DFT results

## Sn at the Mo(110)/N-terminated wurtzite AlN(000-1) coincidence interface, areal solute density 1/0.84 nm⁻², commensurate 6:5 surface cells, θ = 19.5°, ε(AlN) = 1.4%, -0.6%
r2SCAN results
remark: not checked against measurements; an idealized interface, with no sites tried inside the AlN; includes a transfer of charge that parted faces wouldn't have
free-surface segregation energy of a solute from a substitutional site in bulk Mo to the AlN fracture surface (negative if bound): -3.68 eV